Computed values

[r2SCAN] CeMgPd (P-62m): density = 6.44 g/cm³, cohesive energy = 3.86 eV/atom